[HSE06 ΔSCF on r2SCAN geometries] ordered Hf0.5Zr0.5O2 (space group Pc), Ta-vacancy pair (Ta_Hf–V_Hf), polar orthorhombic phase, Hf and Zr in alternate (001) planes, charge -3, atom: Ta with 7 O at 1.97 to 2.19 Å, part of the defect (remark: such values missed their lab check, which had only other elements; the frozen core may make Ta's shifts 10 to 20% too large): Ta 4f BE shift referenced to the tantalum-on-hafnium defect with charge +1 = -0.84 eV